Computed values

a-InGaZnO4 model prepared by cooling at 270 K/ps, Ga atom (bonded to 4 O at 1.84 to 1.85 Å) (the lower in coupling of 2 such), pristine, quenched model 6 by r2SCAN meta-GGA (remark: such values missed their lab check; a learned potential made the glass) → C_Q(⁷¹Ga) 10.7 MHz, quadrupolar asymmetry 0.19